First-principles data

Calculations on a (11-20)-cut slab of MgZnSe2 (roughly 8 Å in thickness, outermost Se sites occupied by Te) with PBE+D3(BJ) yield an electron affinity (EA) of 3.35 eV.

Calculations on the (110) surface of CaBrCl (P2/m) (7.1 Å film) with PBEsol yield an electron affinity (EA) of 2.46 eV.